Calculated properties

Task: estimate the RPBE result for the (101) surface of SrNi2As2 (space group I4/mmm) (11.4 Å film).
Answer: work function 4.1 eV

Task: estimate the DFT-PBEsol result for the (100) surface of monoclinic ordered TiSi₀.₅Ge₀.₅ (space group C2/m, #12) (d_slab = 8.7 Å).
Answer: work function 3.8 eV